Computed values

crystal & system & theory & remark & optical dielectric constant normal to the c-axis & ε$_∞$,∥ \\
\hline
wurtzite-structure GaN containing 4.17 at.% zinc and 4.17 at.% germanium relative to total cations & fully relaxed, single Ga$_{44}$Zn$_2$Ge$_2$N$_{48}$ SQS & DFT (r2SCAN) & the same calculation in r2SCAN+rVV10 missed its lab check & 5.42 & 5.59 \\
Al$_{0.75}$Sc$_{0.25}$N:As (wurtzite, 4.17% of anion sites substituted) & fully relaxed, single Al$_{36}$Sc$_{12}$N$_{46}$As$_2$ SQS & DFT (PBEsol) & the same calculation in r2SCAN+rVV10 missed its lab check & 5.57 & 5.90 \\
Gd-doped wurtzite AlN with Gd on 33.3% of cation sites & fully relaxed, single Al$_{32}$Gd$_{16}$N$_{48}$ SQS & DFT (PBEsol) & the same calculation in r2SCAN+rVV10 missed its lab check & 5.95 & 6.01 \\
wurtzite ZnO with Na on 16.7% of the cation sites and Al on 16.7% of the cation sites & stress-free, one quasi-random Zn32Na8Al8O48 cell & DFT (r2SCAN) & the same calculation in r2SCAN+rVV10 missed its lab check & 3.68 & 3.76 \\
B-doped wurtzite AlN with B on 8.33% of cation sites & (0001) film, +2% epitaxial strain, one Al$_{44}$B$_4$N$_{48}$ SQS supercell & r2SCAN+rVV10 & this method missed its lab check & 4.33 & 4.46 \\
cation-deficient wurtzite GaN with 6.25% of cation sites vacant to compensate Ge on 18.8% of cation sites & fully relaxed, single Ga$_{36}$Ge$_9$N$_{48}$ SQS & hybrid DFT (HSE06) & the same calculation in r2SCAN+rVV10 missed its lab check & 5.03 & 5.14 \\
wurtzite AlN with In on 8.33% of the cation sites, with the dopants filling whole columns along c & stress-free, Al44In4N48 cell & DFT (PBEsol) & the same calculation in r2SCAN+rVV10 missed its lab check & 4.76 & 5.00 \\
Gd-doped wurtzite Al$_{0.67}$Sc$_{0.33}$N with Gd on 12.5% of cation sites & fully relaxed, single Al$_{26}$Sc$_{16}$Gd$_6$N$_{48}$ SQS & r2SCAN+rVV10 & this method missed its lab check & 5.40 & 5.60 \\
Lu-doped wurtzite Al$_{0.75}$Sc$_{0.25}$N with Lu on 4.17% of cation sites & fully relaxed, single Al$_{34}$Sc$_{12}$Lu$_2$N$_{48}$ SQS & DFT (LDA) & the same calculation in r2SCAN+rVV10 missed its lab check & 5.27 & 5.52 \\
wurtzite-structure GaN containing 4.17 at.% lithium and 8.33 at.% titanium relative to total cations & fully relaxed, single Ga$_{42}$Ti$_4$Li$_2$N$_{48}$ SQS & r2SCAN+rVV10 & this method missed its lab check & 5.66 & 5.84 \\
wurtzite ZnO with Ca on 25% of the cation sites & stress-free, one quasi-random Zn36Ca12O48 cell & r2SCAN+rVV10 & this method missed its lab check & 3.94 & 3.95 \\
Gd-doped wurtzite AlN with Gd on 33.3% of cation sites & (0001) film, -3% epitaxial strain, one Al$_{32}$Gd$_{16}$N$_{48}$ SQS supercell & DFT (LDA) & the same calculation in r2SCAN+rVV10 missed its lab check & 5.99 & 6.00 \\
Y-doped wurtzite Al$_{0.83}$Sc$_{0.17}$N with Y on 8.33% of cation sites & fully relaxed, single Al$_{36}$Sc$_8$Y$_4$N$_{48}$ SQS & DFT (LDA) & the same calculation in r2SCAN+rVV10 missed its lab check & 5.22 & 5.45 \\
cation-deficient wurtzite Zn$_{0.67}$Mg$_{0.33}$O with 2.08% of cation sites vacant to compensate Y on 4.17% of cation sites & fully relaxed, single Zn$_{29}$Mg$_{16}$Y$_2$O$_{48}$ SQS & r2SCAN+rVV10 & this method missed its lab check & 3.62 & 3.68 \\
wurtzite-structure AlN containing 12.5 at.% strontium and 12.5 at.% silicon relative to total cations & fully relaxed, single Al$_{36}$Sr$_6$Si$_6$N$_{48}$ SQS & DFT (r2SCAN) & the same calculation in r2SCAN+rVV10 missed its lab check & 4.57 & 4.64 \\
wurtzite-structure Al$_{0.67}$Sc$_{0.33}$N containing 8.33 at.% magnesium and 8.33 at.% titanium relative to total cations & fully relaxed, single Al$_{24}$Sc$_{16}$Ti$_4$Mg$_4$N$_{48}$ SQS & DFT (r2SCAN) & the same calculation in r2SCAN+rVV10 missed its lab check & 5.30 & 5.66 \\
wurtzite-structure AlN containing 16.7 at.% magnesium and 16.7 at.% titanium relative to total cations & (0001) film, +1% epitaxial strain, one Al$_{32}$Mg$_8$Ti$_8$N$_{48}$ SQS supercell & r2SCAN+rVV10 & this method missed its lab check & 4.97 & 5.30 \\
wurtzite Al0.67Sc0.33N with La on 4.17% of the cation sites & stress-free, one quasi-random Al30Sc16La2N48 cell & DFT (LDA) & the same calculation in r2SCAN+rVV10 missed its lab check & 5.66 & 5.88 \\
wurtzite Al$_{0.75}$Sc$_{0.25}$N doped with O (6.25% of anion sites), charge-compensated by cation vacancies (2.08% of cation sites) & (0001) film, -1% epitaxial strain, one Al$_{35}$Sc$_{12}$N$_{45}$O$_3$ SQS supercell & DFT (LDA) & the same calculation in r2SCAN+rVV10 missed its lab check & 4.99 & 5.18 \\
wurtzite Al0.67Sc0.33N with Be on 8.33% of the cation sites and O on 8.33% of the anion sites & stress-free, one quasi-random Al28Sc16Be4N44O4 cell & DFT (LDA) & the same calculation in r2SCAN+rVV10 missed its lab check & 5.23 & 5.59 \\
Mg-doped wurtzite ZnO with Mg on 16.7% of cation sites & (0001) film, -3% epitaxial strain, one Zn$_{40}$Mg$_8$O$_{48}$ SQS supercell & DFT (r2SCAN) & the same calculation in r2SCAN+rVV10 missed its lab check & 3.90 & 4.09 \\
B-doped wurtzite GaN with B on 12.5% of cation sites & fully relaxed, single Ga$_{42}$B$_6$N$_{48}$ SQS & DFT (r2SCAN) & the same calculation in r2SCAN+rVV10 missed its lab check & 5.35 & 5.54 \\
In-doped wurtzite Al$_{0.83}$Sc$_{0.17}$N with In on 8.33% of cation sites & fully relaxed, single Al$_{36}$Sc$_8$In$_4$N$_{48}$ SQS & hybrid DFT (HSE06) & the same calculation in r2SCAN+rVV10 missed its lab check & 4.60 & 4.81 \\
wurtzite-structure GaN containing 16.7 at.% beryllium and 16.7 at.% silicon relative to total cations & fully relaxed, single Ga$_{32}$Be$_8$Si$_8$N$_{48}$ SQS & hybrid DFT (HSE06) & the same calculation in r2SCAN+rVV10 missed its lab check & 4.83 & 4.98 \\